{"formula": "Ir(001) on HfO2(210) (polar orthorhombic hafnia structure)", "xc": "r²SCAN+rVV10", "spacing [Å]": 2.08}